| formula | space group | functional | result |
|---|---|---|---|
| Be5 Cd24 Mg1 Se30 | C2 | HSEsol | volume 25.5 A^3/atom |
| Fe2P-type Pd₂Ge | - | GGA-PBEsol | rigidity modulus 44 GPa; Young's modulus E 121 GPa |